{"compound": "tetragonal Ca₂MoSeO₈", "space_group": "I4̄, #82", "method": "PBE0", "theoretical band gap Eg [eV]": 6.1}